Computed values

Calculations on in-plane Au diffusion at the Cu(111)/TiN(111) coincidence interface (Ti-terminated TiN) (matched at 4:3 surface cells, rotated by 30°, TiN strained by -2.4% and -2.4%) with DFT (r2SCAN) (remark: this method missed its lab check; an idealized interface; may depend on the cell's width) yield a minimum activation energy over directions, referenced to bulk diffusion of -0.33 eV and a lowest grain-boundary diffusion activation energy relative to bulk, including the segregation energy of -0.55 eV. Calculations on (Na, Ta) co-substituted perovskite CaTiO3 (4 Na on Ca sites and 4 Ta on Ti sites per 8 formula units) (one quasi-random cell, stress-free, space group P1) with r2SCAN+rVV10 (remark: not checked against measurements) yield a normalized projection of the VBM onto O atoms of 0.96, a Ti-projected weight of the conduction band edge of 0.74, a Ta-projected weight of the conduction band edge of 0.20 and an O-projected weight of the conduction band edge of 0.05. With r2SCAN+rVV10, we obtain for a free-standing (210) slab of antipolar orthorhombic (Pbca) ZrO2 with 12 cation layers (indexed on a 10.1 × 5.3 × 5.1 Å cell, bare) (remark: not checked against measurements) a mean nearest-neighbor cation–anion distance in cation layer 1 from the surface (two-face average) of 2.076 Å, a mean nearest-neighbor cation–anion distance in cation layer 2 from the surface (two-face average) of 2.146 Å, a mean nearest-neighbor cation–anion distance in cation layer 3 from the surface (two-face average) of 2.146 Å, a mean nearest-neighbor cation–anion distance in cation layer 4 from the surface (two-face average) of 2.150 Å, a mean nearest-neighbor cation–anion distance in cation layer 5 from the surface (two-face average) of 2.151 Å and a mean nearest-neighbor cation–anion distance in cation layer 6 from the surface (two-face average) of 2.151 Å. Calculations on one Ar atom in amorphous phase of GeSe (at one cell's bottleneck, in a ring of 11 Ge and 5 Se atoms, centred 1.83 Å from the nearest atom of the undisturbed glass, closest contact Ar to Se 3.00 Å) with r2SCAN+rVV10 (remark: a learned potential made the glass; the top is approximate, as no saddle converged) yield a hop length d over the migration barrier of 4.3 Å, a largest shift in position of a glass atom from before to after the hop of 1.0 Å, a ΔE‡ for that one hop from the shallower to the deeper site (coarser settings) of 0.52 eV and a hopping barrier for that one jump from its deeper minimum, using coarser settings of 1.30 eV. With a mean-field microkinetic model on optB88-vdW//rev-vdW-DF2 (worse than guessing on published processes), we obtain for thermal RuAl ALD (substrate: Al/Ru-terminated RuAl(110), first pulse: RuO4, second pulse: Al(CH3CH(CH2)CH3)3) (doses: 10 Pa for 2 s then 100 Pa for 10 s, with 5 s purges) (remark: this model missed its lab check; saturation is unsure, as dense layers rebuild the surface; no growth of RuAl, with solid Al2O3 favoured; that may be false, as this functional puts deposition too far uphill) a net growth per cycle (GPC) of Al at 100 °C of 0.00 atoms/nm², a net growth per cycle (GPC) of Ru at 100 °C of 0.00 atoms/nm², a net growth per cycle (GPC) of Al at 200 °C of 0.00 atoms/nm², a net growth per cycle (GPC) of Ru at 200 °C of 0.00 atoms/nm², a net growth per cycle (GPC) of Al at 300 °C of 0.00 atoms/nm² and a net growth per cycle (GPC) of Ru at 300 °C of 0.00 atoms/nm². Calculations on HI on ethylbenzene-modified Ru(0001) (1.3 ethylbenzene molecules nm⁻²) (1.59 nm² cell, PhEt: ethylbenzene) with optB88-vdW//rev-vdW-DF2 (remark: the same calculation in rev-vdW-DF2 missed its lab check on clean surfaces) yield an E_ads (negative if bound) of -0.76 eV. Calculations on a C dopant on an Al site paired with a La dopant on an Al site in alpha-aluminum(III) oxide (space group R-3c, #167) (charge +2, spin 1/2, about C1 symmetry, nucleus: O with 2 Al at 1.83 to 1.85 Å, 1 O at 2.08 Å and 1 La at 2.14 Å, with the most spin) with hybrid DFT (HSE06) yield an isotropic ¹⁷O hyperfine constant A_iso of -95.7 MHz, an A_dip(¹⁷O) (A∥ = A_iso + 2A_dip) of -85.0 MHz, a ¹⁷O C_Q of -8.99 MHz, an EFG asymmetry parameter η of 0.21, a Voronoi atomic spin population ρ of 0.508 electrons and a s-orbital spin population in the atom's PAW sphere of 0.015 electrons. Calculations on a freestanding NW (wire axis ∥ [110], D = 2.03 nm) of Al3Sc (scandium trialuminide) (space group Pm-3m, #221) (110 atoms per repeat, as Al82Sc28, 300 K, current along the wire, by projection on atomic spheres) with DFT (r2SCAN) (remark: a slightly lower magnetic state may exist) yield a fraction of the ballistic conductance carried by undercoordinated atoms of 53.0 %. Calculations on an O atom (neighbours Zn at 1.95 Å (which has 3 O), Zn at 1.98 Å (4 O), Zn at 2.10 Å (3 O), In at 2.22 Å (6 O), Zn at 2.41 Å (4 O); 2.23 Å from the defect) at an O vacancy with one H 3.7 Å away (charge -1; as H on metal; the missing O was bonded to 4 Zn; the metals nearest to the vacant site are Zn at 1.3 Å, Zn at 1.7 Å, Zn at 1.7 Å, Zn at 2.8 Å and In at 3.3 Å) in amorphous In-Zn oxide (In:Zn = 1:3) with DFT (r2SCAN) (remark: not checked against measurements; a learned potential made the glass; it may ionize in a larger cell; metals trap two of the electrons, and in HSE06 such forms are almost never as stable as charge +1; includes a lasting rearrangement of the glass; without the cell's charged background, about 0.2 eV higher per unit of positive charge; with the core hole its sign may differ) yield an initial-state oxygen 1s core-electron binding energy minus its mean value in the film without defects of -0.22 eV and an initial-state oxygen 1s core-electron binding energy minus that of the same atom without the defect of -0.45 eV. With r2SCAN + T-matrix and Boltzmann transport, we obtain for a H dopant on a P site in cubic boron monophosphide (charge +2, H relaxed off the site, no free-carrier scattering, 1e20 defects/cm³) (remark: this method missed its lab check on dopants that give free carriers) a mean inverse phonon lifetime at 1.5 THz from the defect mass difference alone of 0.031 ns⁻¹, a mean inverse phonon lifetime at 2 THz from the defect mass difference alone of 0.096 ns⁻¹, a mean inverse phonon lifetime at 3 THz from the defect mass difference alone of 0.46 ns⁻¹, a mean inverse phonon lifetime at 4 THz from the defect mass difference alone of 1.4 ns⁻¹, a mean inverse phonon lifetime at 6 THz from the defect mass difference alone of 6.7 ns⁻¹ and a mean inverse phonon lifetime at 8 THz from the defect mass difference alone of 26 ns⁻¹. Calculations on the gas-phase ligand exchange InHCl2 + SiH4 → InH2Cl + SiH3Cl with ωB97X-D3(BJ) yield an entropy of activation at 298 K and 1 bar (singlet pathway, from separated reactants) of -140.0 J/(mol K) and a change in zero-point energy on going from the free reactants to the singlet transition state of 5.5 kJ/mol. Calculations on an ordered monolayer of the thiol C2H6S (R-SH → RS* + H*, R = ethyl, H* on a surface anion) on bare w-ZnO(10-10) (3.98 molecules per nm², 2 per cell) with rev-vdW-DF2 (remark: not checked against measurements) yield an average reaction energy per adsorbate (uncoated surface and gas as reference, negative = favourable) of -1.95 eV and an energy change per unit area on reaction of the gas with the uncoated surface (negative if energy is released) of -7.7 eV/nm². Calculations on the Si(GeH3)3-H cluster modelling SiGe, with its Si-H bond oxidized by CH3C(O)OOH + HF in aqueous solution (3 further explicit waters, etchant at 1 mol/L, its parts already together, one-step oxidation) with ωB97M-V/SMD//B3LYP-D4 (remark: this method missed its lab check) yield a ΔE‡_elec(gas) contribution to ΔG‡ (25 °C) of 92.8 kJ/mol, a continuum solvation contribution to ΔG‡ at 25 °C of -2.3 kJ/mol, a contribution of the zero-point energy change to the free energy of activation at 25 °C of -7.1 kJ/mol, a thermal enthalpy term ΔH‡_therm of the Gibbs energy of activation at 25 °C of 0.8 kJ/mol and a −TΔS‡ at 25 °C of 55.3 kJ/mol. With hybrid DFT (HSE06), we obtain for a Li dopant on a Ga site paired with an O dopant on a N site in GaN (gallium mononitride) (net spin 2 μB at charge +1 and 1 μB at charge 0) a ΔQ (+1/0) of 1.82 amu^½ Å and a largest shift in atomic position between the relaxed +1 and 0 charge states of 0.22 Å. Calculations on a short-circuited Ru(0001)/ZrO2(111)/Ru(0001) capacitor with a polar Pca2_1 film (6 cation planes thick, hcp Ru strained to fit the film, abrupt single-domain model, polarization counted from cubic fluorite, with 1/2 O removed and 1/2 F added for each outermost cation at its top interface, at the bottom electrode) with PBEsol on r2SCAN+rVV10 geometries (remark: the same calculation in r2SCAN+rVV10 missed its lab check; includes any change in the interface's bonding) yield a change in electron Schottky barrier height on polarization reversal (P away from minus toward the electrode) of -0.25 eV. With ωB97M-V/SMD//B3LYP-D4, we obtain for the intermediate in the aqueous oxidation of the Si-H bond of Si(OSiH3)2(SiH3)-H (a cluster model of silicon's native oxide) by H2O2 with NH3 (3 further explicit waters, etchant at 1 mol/L, its parts already together, multistep oxidation; at this point: adduct) a WBI of the Si–H bond to the leaving group of 0.84, an IAO partial charge of the central Si of 1.23 e and an IAO charge on the leaving H of -0.23 e. With DFT (r2SCAN), we obtain for an O atom (bonded to 4 In; 3.34 Å from the defect) at an O vacancy holding one H (charge -1; as H on metal; the missing O was bonded to 1 In, 1 Ga and 1 Zn; nearest metals Zn at 1.5 Å, Ga at 1.8 Å, In at 2.0 Å, Ga at 2.7 Å and Zn at 3.5 Å) in amorphous 2:1:1 indium-gallium-zinc oxide (remark: not checked against measurements; a learned potential made the glass; the structure isn't a minimum in HSE06; it may ionize in a larger cell; metals trap two of the electrons, and in HSE06 such forms are almost never as stable as charge +1; without the cell's charged background, about 0.2 eV higher per unit of positive charge; with the core hole its sign may differ) an initial-state oxygen 1s core-electron binding energy minus its mean value in the film without defects of 0.08 eV and an initial-state oxygen 1s core-electron binding energy minus that of the same atom without the defect of 0.07 eV. With DFT (PBEsol), we obtain for Ti2N (dititanium nitride) (space group P42/mnm, #136) (anti-rutile-type structure, in tension along [001], other stresses relaxed) a true tensile stress at 30% strain of 42.5 GPa, a true tensile stress at 32.5% strain of 42.2 GPa, a true tensile stress at 35% strain of 41.8 GPa and a true tensile stress at 37.5% strain of 41.4 GPa. Calculations on a Mn dopant on a Hf site in HfSiO4 (hafnium(IV) silicate) (space group I41/amd, #141) (charge -1, spin 2, about C2v symmetry, nucleus: O with 1 Si at 1.64 Å, 1 Mn at 1.97 Å and 1 Hf at 2.28 Å, 1.97 Å from the atom with the most spin, mean of 2 alike) with hybrid DFT (HSE06) (remark: the sign means little, as η is near 1) yield a ¹⁷O C_Q of -4.58 MHz and an EFG asymmetry parameter η of 0.92. With DFT (r2SCAN), we obtain for N_O with added H near the a-Al2O3/a-In3GaZn2O8 interface (2.4 Å into the amorphous In3GaZn2O8 from interface 1) (remark: one site in one model; not checked against measurements) a binding energy versus interstitial H 5.3 Å into amorphous In3GaZn2O8, positive if bound, n-type limit with E_F at the a-In3GaZn2O8 CBM of 0.90 eV. With rev-vdW-DF2 on r2SCAN+rVV10 geometries, we obtain for one CO molecule in amorphous TiSi2O6 (at one cell's bottleneck, in a ring of 1 Ti, 7 Si and 8 O atoms, centred 1.7 Å from the nearest atom of the undisturbed glass, closest contact O to O 2.58 Å) (remark: not checked against measurements; a learned potential made the glass) a permeation activation energy E_P (maximum along the most favorable pathway through the glass, measured from the free gas) of 1.08 eV and an E_TS − E_min for diffusion (TS: highest point of the easiest path through the glass, min: lowest-energy site) of 1.56 eV. With binary-encounter-Bethe (BEB) theory on G0W0 levels//ωB97X-D3(BJ), we obtain for gaseous ReF4 (name: rhenium tetrafluoride) (remark: not checked against measurements) a rate coefficient for ionization by electron impact (Maxwell–Boltzmann distribution, k_BT_e = 2 eV) of 5.7e-17 m³/s, a rate coefficient for ionization by electron impact (Maxwell–Boltzmann distribution, k_BT_e = 3 eV) of 6.9e-16 m³/s, a rate coefficient for ionization by electron impact (Maxwell–Boltzmann distribution, k_BT_e = 5 eV) of 6.3e-15 m³/s and a rate coefficient for ionization by electron impact (Maxwell–Boltzmann distribution, k_BT_e = 10 eV) of 4.4e-14 m³/s. With rev-vdW-DF2//r2SCAN+rVV10, we obtain for the reaction O-H* + Fe(iPr-amd)2 → O-Fe(iPr-amd)* + HiPr-amd (first ligand exchange; iPr-amd = N,N'-diisopropylacetamidinato) on hydroxylated monoclinic HfO2(-111) with 2.3 terminal and 2.3 bridging OH/nm² (1.31 nm² cell) (remark: not checked against measurements) an E_ads before reaction (negative = bound) of -1.27 eV, a reaction energy with both reactants and products at infinite separation of -0.78 eV, a reaction energy ΔE, separated reactants → separated products, at the most favorable site found of -0.89 eV, a pre-desorption reaction energy, from separated reactants to adsorbed products of -1.67 eV and a desorption energy of the gaseous product of 0.89 eV. With harmonic transition-state theory on rev-vdW-DF2, we obtain for the reaction MoO2(acac)2* → MoO2(acac)* + acac* on Mo(321) precovered with 5.4 CH3 per nm² (1.67 nm² cell, acac: acetylacetonate) (remark: this method missed its lab check on clean surfaces' barriers; the barrier may be far too high, as the path may not begin at the reactant's lowest pose; the layer rearranges into a higher form than its reference, and a lower one may exist; the search may have missed a lower arrangement of the layer; DFT didn't follow the whole path; may be too fast, as any rise to the separated fragments isn't counted) a log10 of the reactive sticking probability at 300 °C, assuming no blocking by the layer of 0.0.